Compound  Space group  Theory  Volume [A^3/atom]
tetragonal BaSrCuO2Se  I4/mmm, #139  r2SCAN  19.0